| formula | space group | functional | magnetization M [μB per atom] |
|---|---|---|---|
| SrCa₂I₆ | C2/m, No. 12 | r²SCAN+rVV10 | 0.0 |
| BSeBr | P21/c | r²SCAN+rVV10 | 0.0 |
| MgSb₂O₆ | P312, No. 149 | DFT-HSE06 | 0.0 |
| Mg₂Pb | Fm3̄m, No. 225 | DFT-r2SCAN | 0.0 |